At the r2SCAN level, C5H3CdN5O2 (space group P21/c) shows a r2SCAN gap without the coupling of 2.55 eV.
At the r2SCAN level, C$_{4}$H$_{2}$O$_{4}$Pb (space group P2$_{1}$/c, #14) shows a r2SCAN gap without the coupling of 3.44 eV.